At the r2SCAN level, Ga2Co3Fe (#123) shows a lowest E_f (antisite pair) of 0.35 eV. According to r²SCAN+rVV10, half-Heusler yttrium platinum bismuthide (remark: another defect is cheaper) has a lowest E_f (antisite pair) of 4.49 eV. At the r²SCAN+rVV10 level, Ga2Sr3O6 (#139) shows a lowest E_f (antisite pair) of 3.70 eV. According to r2SCAN, ullmannite-type PdSbS has a lowest E_f (antisite pair) of 2.44 eV. At the r2SCAN level, In2Ca3O6 (#26) (elements: metals) shows a lowest E_f (antisite pair) of -0.22 eV. At the r2SCAN level, FeMn7 (#225) shows a lowest E_f (antisite pair) of -0.02 eV. At the r2SCAN level, clinoenstatite-type magnesium metagermanate shows a lowest E_f (antisite pair) of 2.24 eV. According to r²SCAN+rVV10, rock-salt tin(II) telluride has a lowest E_f (antisite pair) of 1.56 eV. At the r2SCAN level, NbScN2 (#194) shows a lowest E_f (antisite pair) of 2.14 eV. According to r2SCAN, Co2La2Te (#194) has a lowest E_f (antisite pair) of 2.47 eV. According to r2SCAN, GaZnAsS (#160) has a lowest E_f (antisite pair) of 0.83 eV. According to r2SCAN, GaZn2CuTe4 (#121) has a lowest E_f (antisite pair) of 0.19 eV. At the r2SCAN level, orthorhombic rhodium silicide shows a lowest E_f (antisite pair) of 3.96 eV. According to r²SCAN+U, alpha-MnB2O4 has a lowest E_f (antisite pair) of 3.98 eV. According to r2SCAN, Hf2MoAl (P4/mmm) has a lowest E_f (antisite pair) of 0.73 eV. At the r2SCAN level, Pt5Pd2Fe (#139) shows a lowest E_f (antisite pair) of 0.10 eV.